Computed values

## SnGe2Si3N8 (C2, No. 5), neutral V_Ge, calculated in a cell of 28 atoms
r²SCAN results
remark: doubtful
largest atomic spin magnetic moment: 0.566 μ_B

## PbSnO2 (11-20) surface (R3m, No. 160), 7.6 Å thin film
HSE06@PBE results
calculated band gap: 2.0 eV

## NbMoN2 (11-20) surface (P-6m2, No. 187), 4.3 Å thin film
PET-OMAD-S (machine-learned potential) results
surface energy γ: 2.5 J/m2

## HgInAlO4 (R3m, No. 160)
MACE-MPA-0 (machine-learned potential) results
remark: without LO-TO splitting
top zone-centre optical mode: 616 cm^-1

## PbCdSTe (11-20) surface (R3m, No. 160), 4.3 Å thin film
RPBE results
remark: doubtful: it includes the strain energy of another functional's geometry
surface energy γ: 0.0 J/m2

## ScAlIn2N4 (P2/m), Cd substituting for In (site 2 of 2), under -1% of biaxial strain in the (001) plane (on the ordered crystal's own axes), 1 in 8
GGA-PBE results
substitution energy E_sub: 1.7 eV

## Fe2CoNiB2 (1 1 0) surface (Fmm2, No. 42), 3.5 Å thin film
LDA results
work function φ: 4.9 eV

## HfZrTiN3 (P3m1, No. 156), P_N (next to 3 Ti and 3 Zr), sublattice concentration 1/12
GGA-PBE results
near-Fermi-level density of states (DOS, window half-width ≈ 0.4 eV): 0.341 states/eV per atom